single O atom on free-standing h-BN (monolayer), divacancy, at its landing site; HSE06-D3(BJ) on r2SCAN+rVV10 geometries; size of the largest atomic moment that opposes the main one (in its PAW sphere): 0.63 μB; size of the largest atomic moment (in its PAW sphere): 0.63 μB; theoretical gap between the filled and empty levels at Γ (in a periodic sheet of 70 atoms): 2.86 eV
third transition state in the aqueous cleavage of the Si-N bond of Si(OH)3-NHSi(OH)3 (a cluster model of silicon nitride) by F⁻ with NH4⁺, 3 further explicit waters, etchant at 1 mol/L, its parts already together, associative path; at this point: Si-N breaks; ωB97M-V/SMD//B3LYP-D4; Si-N Wiberg bond order (bond to the leaving group): 0.22; intrinsic atomic orbital charge on the central Si: 1.93 e; intrinsic atomic orbital charge on the leaving N: -0.99 e
TiZrPb2O6 (R3m), rhodium-for-lead substitution (Rh_Pb), at the 3a Wyckoff position with 9 O nearest neighbours, average distance 2.77 Å; G0W0 from r2SCAN + r2SCAN relaxation energies (remark: less sure for a partly filled d or f shell; a charge may not be stable; the host's gap is unsure; not converged with the cell's size; not checked against measurements); transition level above valence band (+1/0): 1.64 eV; transition level above valence band (0/-1): 1.80 eV
cluster of 2 platinum atoms on hydroxylated monoclinic HfO2(-111) with terminal and bridging OH densities of 2.3 and 2.3 per nm², unreacted on the surface; DFT-PBEsol (remark: the same calculation in r2SCAN+rVV10 missed its lab check; rests on an intact structure that is metastable against reacting with the surface); energy of the heaped or upright form less the flat-lying form: 0.72 eV
beta-Ga2O3(010) bearing 5.8 terminal OH/nm² and 5.8 bridging OH/nm², etch step *Ga + *OH + HF(g) + H2O(g) → *Ga-F + H2O(g) + H2O(g) (HF turning OH into H2O, with H2O as the proton's relay), cell area 1.37 nm²; r2SCAN+rVV10 (remark: the saddle covers only a later part of the step); Ga-F distance at the transition state (a bond that the reaction forms): 1.90 Å; O-H distance at the transition state (a bond that the reaction forms, shorter of two): 0.99 Å; O-H distance at the transition state (a bond that the reaction forms, longer of two): 1.25 Å; F-H distance at the transition state (a bond that the reaction breaks): 1.78 Å; O-H distance at the transition state (a bond that the reaction breaks): 1.20 Å; O-Ga distance at the transition state (a bond that the reaction breaks): 1.93 Å
Si2H6 on hydroxylated bixbyite In2O3(111) with 3.4 bridging OH per nm², molecular adsorbate, areal density 0.56 nm⁻²; r2SCAN+rVV10 (remark: at best metastable, as a reacted form is lower in r2SCAN+rVV10; a bond of the surface opens); shortest bond from adsorbate Si to surface O: 1.84 Å; largest change in Si-Si bond length on adsorption: 0.098 Å; largest change in Si-H bond length on adsorption: 0.051 Å
gaseous Zr(OMe)4(PH3)⁺, doublet, in loosely held pieces, cation of: tetramethoxo(phosphine)zirconium; ωB97X-D3(BJ); zero-point energy: 5.301 eV
Ni3Sn4 (C2/m); DFT-r2SCAN (remark: not checked against measurements); product ρλ of resistivity and mean free path (constant mean free path, xx, along a): 20.5 ×10⁻¹⁶ Ω m²; product ρλ of resistivity and mean free path (constant mean free path, yy, along b): 10.4 ×10⁻¹⁶ Ω m²; product ρλ of resistivity and mean free path (constant mean free path, zz): 17.1 ×10⁻¹⁶ Ω m²; product ρλ of resistivity and mean free path (constant mean free path, xz): 4.87 ×10⁻¹⁶ Ω m²; product ρλ of resistivity and mean free path (constant mean free path, averaged over directions): 14.2 ×10⁻¹⁶ Ω m²